Calculated properties

When a neutral Ru vacancy (4-fold site) in V2Ru3 [I4/mmm] (25-atom cell) is calculated with MS0, the N(E) within ~0.4 eV of EF is 0.733 states/eV per atom.

When Cu substituting for Mn in Hf2MnRh [P4/mmm] (1 in 8) is calculated with WC, the N(E) within ~0.4 eV of EF is 0.536 states/eV per atom.

When Co2HfSi2 [I4/mmm] is calculated with AM05, the N(E) within ~0.4 eV of EF is 0.568 states/eV per atom.

We ran HISS on Y4Zn3Ga [R-3m] and found that its N(E) within ~0.4 eV of EF is 0.519 states/eV per atom.